First-principles data

r2SCAN molecular dynamics predicts that the recoil ejection of MoO from the surface of O-doped ML MoS2, 0.7 nm⁻² of O on S sites (one trajectory at a recoil energy of 19.47 eV, collective outward-normal kick to MoO including bridging ligands, 5 Mo-S and 2 O-Mo surface bonds, Mo 1.63 Å below the highest atom, 1.40 nm² cell, 0 K) has a rise of the MoO (at 9.29 fs) of 0.520 Å, a rise of the MoO (at 20.53 fs) of 1.03 Å, a rise of the MoO (at 34.41 fs) of 1.51 Å, a rise of the MoO (at 49.85 fs) of 2.02 Å, a rise of the MoO (at 65.53 fs) of 2.53 Å and a rise of the MoO (at 81.44 fs) of 3.02 Å.